Calculated properties

Within r2SCAN+rVV10, NbCo6Ti5 (Cmmm) is found to have a magnetic moment of 0.54 μB/atom. Within hybrid DFT (HSE06), monoclinic Mg₂PbSnTe₄ (P2/m, no. 10) is found to have a calculated min. direct gap of 0.284 eV.